DFT results

At the PBEsol + spin-orbit coupling + Landauer transport level, the asymmetric 41.0° grain boundary (1 -11 7)/(3 -3 1) (Σ57) in fcc Ir (remark: the same calculation in r2SCAN missed its lab check) shows an area-normalized resistance of 0.653 fΩ m², a mean electron reflection probability for incidence from the (1 -11 7) grain of 56.2 %, a mean electron reflection probability for incidence from the (3 -3 1) grain of 55.1 % and a Landauer conductance per unit cross-sectional area of 0.8522 ×10¹⁵ S/m².

At the r²SCAN + Landauer transport level, the junction with 28.8 O atoms per nm² sandwiched between (001)-oriented C54 TiSi2 electrodes (stacking order from bottom to top, parallel close-packed directions, axes chosen so that a < b < c) (remark: this method missed its lab check on sharp joins of pure metals; an idealized interface; tunneling, so only an order of magnitude; it has moments that may be an artifact; a lower structure may exist) shows an area-normalized resistance of 1260 fΩ m², a mean probability of electron backscattering at the interface of 99.9 % and a Landauer conductance per unit cross-sectional area of 0.0007940 ×10¹⁵ S/m².

At the r²SCAN + Landauer transport level, the Σ9 (111)/(-1-15)[1-10] asymmetric tilt grain boundary in fcc Au (remark: this method missed its lab check) shows an area-normalized resistance of 0.246 fΩ m², a mean electron reflection probability for incidence from the (111) grain of 15.9 %, a mean electron reflection probability for incidence from the (-1-15) grain of 19.1 % and a Landauer conductance per unit cross-sectional area of 0.7112 ×10¹⁵ S/m².

According to LAK + Landauer transport, the asymmetric Σ3 [1-10] tilt grain boundary with (55-1)/(117) boundary planes in fcc Al (remark: the same calculation in r2SCAN missed its lab check) has an area-normalized resistance of 0.247 fΩ m², a mean electron reflection probability for incidence from the (55-1) grain of 23.9 %, a mean electron reflection probability for incidence from the (117) grain of 27.1 % and a Landauer conductance per unit cross-sectional area of 1.032 ×10¹⁵ S/m².